First-principles data

orthorhombic germanium monosulfide [Pnma, No. 62], temperature: 300 by r2SCAN+D3 → c-axis κ_lat at 300 K from first-principles Boltzmann transport (r²SCAN) 4.36 W m⁻¹ K⁻¹ [experimental value: thermal conductivity = 2 W/(m K) (single crystal, 298 K, approximate)]
ordered ZnTe₀.₅S₀.₅ [I-42d, No. 122], temperature: 300 by DFT-r2SCAN → c-axis κ_lat at 300 K from first-principles Boltzmann transport (r²SCAN) 14.54 W m⁻¹ K⁻¹